First-principles data

HSE06 hybrid DFT gives BiCa$_{2}$I in #166 a theoretical largest eigenvalue gap in the neighborhood of the Fermi level of 1.663 eV and a theoretical HOMO-LUMO energy gap ΔE$_{HL}$ of 1.663 eV.
GGA-PBEsol gives Sc5Pd4Ge6 in C2/m an electronic density of states near the Fermi level (within about 0.4 eV) of 0.345 states/eV per atom.
SCAN+rVV10 gives a neutral fluorine monovacancy (site 2 of 2) in CsH$_{4}$MnO$_{2}$F$_{4}$ in #15 (24-atom cell) a net spin magnetic moment per cell of 9 μ_B and a largest single-site spin moment (m$_{max}$) of 4.527 μ_B.
r2SCAN meta-GGA predicts that the (110) surface of Hf2RhAu3 in P4mm (9.8 Å film) has a surface energy per unit area of 1.5 J m-2.
r2SCAN meta-GGA gives TiHfTe$_{2}$ in #189 an atomic volume of 23 Å³/atom.
HISS gives a 2D slab of WSeTe in #59 (2 layers) a VBM depth below vacuum of 5.2 eV.
r²SCAN+rVV10 predicts that a 2D slab of VMg$_{2}$I$_{6}$ in #12 (2 layers) has an energy of cleavage of 0.2 J m-2.
r2SCAN meta-GGA predicts that Ta$_{3}$Ti$_{5}$N$_{4}$ in #99 has a cell length a of 3.061 Å and a c of 16.12 Å.
HSE06 hybrid DFT predicts that Hg substituting for Cd in CdZn3STe3 in Pm (1 in 4) has a theoretical largest eigenvalue gap in the neighborhood of the Fermi level of 1.547 eV and a theoretical HOMO-LUMO energy gap ΔE$_{HL}$ of 1.547 eV.
r2SCAN meta-GGA predicts that a Ni$_{3}$Co$_{2}$(0001) slab in #166 (10.0 Å film) has a total magnetic moment per atom of 1.2 Bohr magnetons per atom.
MGGAC gives ZnPrSbO in #129 a largest single-site spin moment (m$_{max}$) of 1.882 μ_B.
HSE12 gives Ba2Pt4InSn in P-3m1 a theoretical E$_{gap}$ of 0.0 eV.
mBEEF predicts that PbCdO$_{3}$ in #148 has a hole effective mass m$_{h}$* harmonically averaged over directions of 1.994 m₀.
HISS+SOC gives an AlPd$_{2}$(100) slab in #62 (8.1 Å film) an electronic density of states near the Fermi level (within about 0.2 eV) of 0.300 states/eV per atom.
SevenNet-0 (machine-learned potential) predicts that a gallium substitutional on germanium in Mg$_{6}$Ba$_{2}$Ge$_{3}$ in #157 (1 in 9) has a substitution energy E$_{sub}$ of 0.5 eV.
r2SCAN meta-GGA gives In$_{2}$FeY$_{6}$ in #189 an electronic density of states near the Fermi level (within about 0.4 eV) of 0.814 states/eV per atom, a spin polarization near the Fermi level of 26.09 % and a largest single-site spin moment (m$_{max}$) of 2.282 μ_B.